{"formula": "NaBiTi2O6", "sg": "#146", "case": "(0001) in-plane biaxial strain of +2.4%", "xc": "PBEsol", "theoretical bandgap energy [eV]": 2.6, "expt.": "unstrained Na0.5Bi0.5TiO3 (alloy, R3c): optical gap = 3.03 eV (ceramic, UV-visible)"}
{"formula": "ZnAl2O4", "sg": "#63", "xc": "GW (G₀W₀@r2SCAN)", "theoretical bandgap energy [eV]": 6.1}
{"formula": "ordered In0.6Al0.4N", "sg": "#12", "xc": "evGW@r2SCAN", "theoretical bandgap energy [eV]": 2.4, "expt.": "In0.6Al0.4N (alloy, P63mc): optical gap = 2.3 eV (film, 298 K, apparent gap, high residual carrier concentration, optical transmittance)"}
{"formula": "ordered AgGaS0.5Se1.5", "sg": "#1", "case": "P1 configuration, 58% heteroatomic pairs", "xc": "HSE06", "theoretical bandgap energy [eV]": 0.5}
{"formula": "AuAgS4", "sg": "#13", "case": "+3% biaxial strain in (001), no Poisson relaxation", "xc": "B1WC", "theoretical bandgap energy [eV]": 1.3}
{"formula": "Sr2IrPtSi2", "sg": "#115", "xc": "PBEsol", "theoretical bandgap energy [eV]": 0.0}
{"formula": "CoPSe", "sg": "#14", "case": "(100) in-plane biaxial strain of +1.2%", "xc": "HSEsol", "theoretical bandgap energy [eV]": 0.8}
{"formula": "Ni3GaVSe8", "sg": "#160", "case": "at the lattice parameters of Mn3GaVSe8", "xc": "HSE06", "theoretical bandgap energy [eV]": 0.0}
{"formula": "ordered Cu2ZrTe2.5S0.5", "sg": "#8", "xc": "r2SCAN0", "theoretical bandgap energy [eV]": 1.6}
{"formula": "Sc2NbSbO8", "sg": "#65", "case": "at the lattice parameters of Sc2BiSbO8", "xc": "DD-r2SCANH", "theoretical bandgap energy [eV]": 3.4}
{"formula": "Sr3Mg2Ag2P4", "sg": "#164", "xc": "HSE06", "theoretical bandgap energy [eV]": 0.9}
{"formula": "Y3Rh2Pt", "sg": "#123", "xc": "HSE06", "theoretical bandgap energy [eV]": 0.0}
{"formula": "C4H8N2O2Se", "sg": "#2", "case": "(010) in-plane biaxial strain of +0.5%", "xc": "r2SCAN+D3(BJ)-ATM", "theoretical bandgap energy [eV]": 2.6}
{"formula": "Sc6GeTe4S", "sg": "#12", "xc": "OFR2", "theoretical bandgap energy [eV]": 0.0}
{"formula": "BaLaZnNbO6", "sg": "#1", "case": "uniaxial strain ε = -3% along [001]", "xc": "HSE06", "theoretical bandgap energy [eV]": 4.9}
{"formula": "Zn2HgS2Te", "sg": "I-4m2", "xc": "HSE06", "theoretical bandgap energy [eV]": 1.3}
{"formula": "Sr3GeO", "sg": "#62", "case": "uniaxial strain ε = +1.2% along [010]", "xc": "r2SCAN", "theoretical bandgap energy [eV]": 0.6}
{"formula": "AgFe2GaTe4", "sg": "#5", "xc": "HSE06", "remark": "doubtful", "theoretical bandgap energy [eV]": 0.4}
{"formula": "Hg4SSe2Te", "sg": "Pmm2", "xc": "revPBE0", "theoretical bandgap energy [eV]": 0.3}
{"formula": "tetragonal scheelite BiVO4", "sg": "I41/a", "case": "-3% uniaxial strain along [001]", "xc": "r2SCANh", "theoretical bandgap energy [eV]": 3.2}
{"formula": "Cu2HgZrS2Te2", "sg": "#5", "xc": "optB88-vdW", "theoretical bandgap energy [eV]": 0.3}
{"formula": "Cd7S2Se2Te3", "sg": "#166", "xc": "PBEsol", "theoretical bandgap energy [eV]": 0.0}
{"formula": "ordered Sn1.5Si1.5N4", "sg": "#5", "xc": "PBEsol", "theoretical bandgap energy [eV]": 1.2}
{"formula": "AgHF2", "sg": "#194", "xc": "HSE06", "theoretical bandgap energy [eV]": 3.7}
{"formula": "MgCr5Te8", "sg": "#216", "xc": "HSE06", "theoretical bandgap energy [eV]": 0.0}
{"formula": "orthorhombic SiSe2", "case": "(001) in-plane biaxial strain of -3%", "xc": "HSE06@PBE", "theoretical bandgap energy [eV]": 2.4, "expt.": "unstrained SiSe2 (phase not stated): band gap = 2.4 eV"}
{"formula": "ordered Mg0.2Cd0.4Hg0.4Se", "sg": "#119", "case": "+1.6% biaxial strain in (001), no Poisson relaxation", "xc": "revM11", "remark": "doubtful: the k-mesh, or the interpolation on it, may be too coarse", "theoretical bandgap energy [eV]": 6.0}
{"formula": "GdAu2Li", "sg": "#225", "xc": "r2SCAN", "theoretical bandgap energy [eV]": 0.0}
{"formula": "BaCaNH", "sg": "P63mc", "xc": "PBEsol+D3", "theoretical bandgap energy [eV]": 1.8}
{"formula": "CdHg2Te3", "sg": "#36", "xc": "HSE06", "theoretical bandgap energy [eV]": 0.5}
{"formula": "Hf2Sn", "sg": "#194", "xc": "r2SCAN", "theoretical bandgap energy [eV]": 0.0}
{"formula": "Cu2HgGeSe3Te", "sg": "#40", "xc": "vdW-DF-C09", "theoretical bandgap energy [eV]": 0.0}